DFT results

pristine rutile TiO2(110) after substitution of 2 F for each of 5.2 O/nm², reaction O(surface) + F2(g) → 2 F(surface) + 1/2 O2(g), simulation cell with a 1.15 nm² cross-section parallel to the surface by r²SCAN+rVV10 (remark: not checked against measurements; sensitive to the slab's thickness) → mean reaction energy (from zero up to this coverage) -4.70 eV
decomposition step of surface-bound cyclic CH2CH2CH2CH2CH to cyclic CH2CH2CH2CHCH plus adsorbed H on W(110) by rev-vdW-DF2 (remark: not checked against measurements) → reaction energy (each species adsorbed separately) -0.72 eV
gaseous Ni(OH)2, name: dihydroxonickel by binary-encounter-Bethe (BEB) theory on Hartree-Fock orbitals with an ωB97M-V threshold (remark: not checked against measurements; Hartree-Fock's electronic state may differ from DFT's) → total electron-impact ionization cross section at 100 eV 6.43 Å², total electron-impact ionization cross section at 200 eV 5.82 Å², total electron-impact ionization cross section at 500 eV 3.90 Å², total electron-impact ionization cross section at 1000 eV 2.52 Å²
N2 adsorbed on TiN(111), with a full layer of O in the places of the next N, and H on one O in three, coverage 1.08 per nm², intact by r²SCAN+rVV10 (remark: an idealized termination) → deformation energy of the surface 0.00 eV, deformation energy of the adsorbate 0.00 eV, interaction energy of the deformed adsorbate and surface -0.19 eV, nonlocal dispersion term of the adsorption energy -0.10 eV, zero-point energy change on adsorption 0.02 eV, highest harmonic wavenumber of the adsorbate 2432 cm-1